Computed values

Cd1 Hg4 S2 Se4 Zn1 in Cm / revPBE0 / calculated bandgap: 1.28 eV
Al3 Mo2 in I4/mmm / r²SCAN+rVV10 / calculated bandgap: 0.00 eV
O1 P8 Se11 in P1 / r²SCAN+D3(BJ) / calculated bandgap: 2.04 eV
C1 Mg1 N2 in R3̄m, ε_[0001] = -1%, uniaxial / GGA-PBEsol / calculated bandgap: 3.76 eV
N2 Pt1 in Pa3̄, +0.8% biaxial strain parallel to (001) / HISS / calculated bandgap: 3.21 eV
Cd2Sn2AsSb3 in C2 / r²SCAN / calculated bandgap: 0.00 eV
ordered Hf₀.₅Ti₀.₅O₂ in I4̄m2 / HSE / calculated bandgap: 3.84 eV; vs experimental value: Hf0.5Ti0.5O2 (orthorhombic, Pbcn): optical gap = 3.42 eV (film, as deposited, indirect allowed transition, XPS Hf:Ti 0.48:0.52, optical absorption)
Pd1 Pt1 Ti10 in C2/m / GGA-PBEsol / calculated bandgap: 0.00 eV
Cd5HgSTe5 in Pmm2 / HSE / calculated bandgap: 1.10 eV
V2MoS4Se2 in P-6m2, on the lattice of W2MoS4Se2 / rev-vdW-DF2 / calculated bandgap: 0.00 eV
Zr2HfS2Se4 in P3m1 / PBEsol0 / calculated bandgap: 1.60 eV
HfZr4Zn in P4/mmm, +0.75% biaxial strain in the (100) plane / vdW-DF-cx / calculated bandgap: 0.00 eV
Si4 Ta1 Ti1 W2 in Pmm2 / HSE / calculated bandgap: 0.00 eV
Pt1 Sn2 Ta1 Te8 in P3m1 / vdW-DF-cx / calculated bandgap: 0.00 eV
Pt3 Se7 Te1 Ti1 in Cm / HSE06+D3(BJ) / calculated bandgap: 0.00 eV
S1 Se1 Si1 in P2₁/c, +2% axial strain along [001] at fixed cross-section / r²SCAN+D3(BJ) / calculated bandgap: 3.08 eV